Calculated properties

orthorhombic ordered Rb0.5K0.5AlF4 (Cmmm, #65) | PBEsol (remark: doubtful) | direction-averaged hole mass mh (harmonic mean) 3.264 m_0
Mg2Zn2S3Se (Pmm2) | TASK | direction-averaged hole mass mh (harmonic mean) 0.832 m_0
rhombohedral ordered GaTe0.5Se0.5 (R3m, #160), two-dimensional crystal, layer number N = 1 | optB88-vdW | direction-averaged hole mass mh (harmonic mean) 0.194 m_0
Sc2Al3In3O12 (R3) | PBE | direction-averaged hole mass mh (harmonic mean) 3.322 m_0
rhombohedral ordered NaTa0.5Nb0.5O3 (R3, #146) | mBJ (remark: doubtful) | direction-averaged hole mass mh (harmonic mean) 3.810 m_0
monoclinic ordered NaAl0.5Ga0.5Si2O6 (C2, #5) | PBEsol+D3(BJ) | direction-averaged hole mass mh (harmonic mean) 5.214 m_0
trigonal MgCdZn4O6 (P3, #143) | PBE | direction-averaged hole mass mh (harmonic mean) 0.518 m_0
orthorhombic ordered In0.5Al0.25Ga0.25P0.75As0.25 (Amm2, #38) | WC | direction-averaged hole mass mh (harmonic mean) 0.164 m_0
MgCdZn6O8 (Cm) | PBE | direction-averaged hole mass mh (harmonic mean) 0.488 m_0
monoclinic ordered Sn0.5Ge0.5S0.75Te0.25 (Pm, #6), two-dimensional crystal, 2L | LDA (remark: doubtful: the gap is so narrow that the bands may be inverted) | direction-averaged hole mass mh (harmonic mean) 0.371 m_0
tetragonal ordered Ba0.5Sr0.5TiO3 (I4mm, #107) | r2SCAN (remark: doubtful) | direction-averaged hole mass mh (harmonic mean) 1.230 m_0
trigonal Al6AsP2Sb3 (P31m, #157) | PW91 (remark: doubtful: the gap is so narrow that the bands may be inverted) | direction-averaged hole mass mh (harmonic mean) 0.246 m_0
monoclinic ordered Cd0.75Hg0.25Cl1.25Br0.75 (Cm, #8), two-dimensional crystal, layer number N = 1 | PBE+D3(BJ) | direction-averaged hole mass mh (harmonic mean) 0.904 m_0
orthorhombic ZrGeO4 (Cmmm, #65) | SCAN | direction-averaged hole mass mh (harmonic mean) 1.684 m_0
monoclinic Se5S (C2, #5) | rSCAN | direction-averaged hole mass mh (harmonic mean) 0.316 m_0
3R-GaSe, two-dimensional crystal, 3L | LDA | direction-averaged hole mass mh (harmonic mean) 2.522 m_0
Be2CdZnTe2Se2 (Cm) | revPBE+D3 (remark: doubtful) | direction-averaged hole mass mh (harmonic mean) 0.459 m_0
Hf2ZrTiS8 (P2/m), sheet, 3 layers | PBE+D3(BJ) | direction-averaged hole mass mh (harmonic mean) 0.233 m_0
orthorhombic Li2Ag2SO (Immm, #71) | revPBE+D3(BJ) | direction-averaged hole mass mh (harmonic mean) 0.949 m_0
YLuO3 (C2/m) | AM05 | direction-averaged hole mass mh (harmonic mean) 0.904 m_0
SnSiGeO6 (P2) | LDA (remark: doubtful) | direction-averaged hole mass mh (harmonic mean) 2.562 m_0
rhombohedral ordered Al0.5Ga0.5InO3 (R3, #146) | LAK | direction-averaged hole mass mh (harmonic mean) 1.868 m_0
triclinic ordered Hf0.5Zr0.5TiN2O (P1, #1) | PBEsol (remark: doubtful) | direction-averaged hole mass mh (harmonic mean) 1.616 m_0
monoclinic ordered In0.5Al0.5Sb0.25P0.25As0.5 (Pm, #6) | LAK | direction-averaged hole mass mh (harmonic mean) 0.360 m_0
monoclinic Bi2InSbTe6 (Pm, #6) | RPBE+D3 (remark: doubtful: the gap is so narrow that the bands may be inverted) | direction-averaged hole mass mh (harmonic mean) 0.221 m_0
LiNbO3-type LiTaO3 | PBEsol (remark: doubtful) | direction-averaged hole mass mh (harmonic mean) 1.871 m_0
ScBiO2S (Cmcm) | PBEsol | direction-averaged hole mass mh (harmonic mean) 1.039 m_0
monoclinic ScAlTaNbO8 (Cm, #8) | RPBE (remark: doubtful) | direction-averaged hole mass mh (harmonic mean) 5.708 m_0
rhombohedral ordered ScAl0.5Ga0.5O3 (R3, #146) | rSCAN (remark: doubtful) | direction-averaged hole mass mh (harmonic mean) 1.099 m_0
Mg4SiGe3N8 (P1) | PBEsol | direction-averaged hole mass mh (harmonic mean) 1.808 m_0
BiSbSe3, sheet | LAK | direction-averaged hole mass mh (harmonic mean) 1.174 m_0
tetragonal HfGeSi4N8 (I-4, #82) | PBEsol (remark: doubtful) | direction-averaged hole mass mh (harmonic mean) 2.101 m_0